compound	space group	functional	remark	excess enthalpy over a mechanical mixture of P4/mmm Cs2PbSnBr6 and P4/mmm Cs2CaSnBr6 [meV/atom]
Cs4CaPbSn2Br12	I4/mmm, no. 139	PET-OMAD-S (machine-learned potential)	doubtful: the cell and its end members may not have kept one structure	2.628